Simulation summary

Compound; Space group; System; Functional; Remark; Result
Ag (silver); Fm-3m; (111) CTB, ε_∥ = +2% (biaxial, in-plane, tension positive); RPBE on r2SCAN geometries; not checked against measurements; fault energy 8.2 mJ/m²
amorphous Si3N4 with 4.3 NH2 and 4.3 NH per 100 Å² of surface; -; reaction N-H* + HfCp2Cl2 → N-Hf(C5H5)Cl2* + CpH (HfCp2Cl2 = dichlorobis(cyclopentadienyl)hafnium), in-plane cell area 1.16 nm²; r2SCAN+rVV10; "one patch of a glass that a learned potential made; the slab has a lower form"; "Bader charge of the reacting H atom at the transition state 0.32 e; Bader charge of the reacting Hf atom at the transition state 2.37 e"
Ir(111) with 8.8×10¹⁴ cm⁻² F adsorbed on the terrace; -; etch step *IrF4 + *F → IrF5(g) (the Ir is an adatom, and takes F from the terrace), 1.02 nm² slab cell; rev-vdW-DF2//r2SCAN+rVV10; "not checked against measurements; its electronic state is in doubt"; "activation barrier (from the start of the path) 0.67 eV; reverse barrier (from the adsorbed products) 0.18 eV"
Si(100)(2×1) saturated with one NH2/H pair per dimer (all NH2 on one side of the row); -; reaction Si-H* + aniline → Si-NHPh* + H2, in-plane cell area 1.18 nm²; rev-vdW-DF2//r2SCAN+rVV10; r2SCAN+rVV10 missed its lab check on barriers; "activation barrier (from the adsorbed state) 1.90 eV; transition-state energy (relative to the separated reactants) 1.27 eV"
model structure 2 for the SiO2-on-Si(001) system; -; "Si atom (bonded to 4 O at 1.58 to 1.80 Å; 0.0 Å from the defect's centre; 1.5 Å into the amorphous SiO2 from the interface) at a Si dangling bond (backed by three O) (charge +1; 1.5 Å into the amorphous SiO2 from the interface) in a stack"; r2SCAN ΔSCF on HSE06 geometries; "atoms' shifts narrowly missed their lab check; one small model of the interface; the frozen core made Si's shifts 12% too large in test molecules; includes this model's interface dipole"; core-level Si 2p binding-energy shift (relative to the mean line inside the Si without the defect) 4.91 eV
SiF2CH3 adsorbed on Ru/Si-terminated CsCl-type RuSi(110); -; -; RPBE//rev-vdW-DF2; the same calculation in rev-vdW-DF2 missed its lab check; formation energy (against CH4(g), SiH4(g), HF(g) and H2(g)) -2.37 eV
cristobalite-like germanium diselenide; I-42d; Fe substitutional on Ge; r2SCAN+rVV10; -; "distance from the Fe atom to its nearest neighbour, Se (charge +1) 2.31 Å; displacement of the Fe atom from the lattice site (charge +1) 0.13 Å; distance from the Fe atom to its nearest neighbour, Se (charge 0) 2.34 Å; displacement of the Fe atom from the lattice site (charge 0) 0.02 Å; distance from the Fe atom to its nearest neighbour, Se (charge -1) 2.38 Å; displacement of the Fe atom from the lattice site (charge -1) 0.01 Å"
gas-phase dissociative electron attachment e⁻ + Al(iPr)3 → Al(iPr)2 + iPr⁻; -; -; B2GP-PLYP-D3(BJ)//ωB97X-D3(BJ); not checked against measurements; thermochemical threshold energy at 0 K 3.31 eV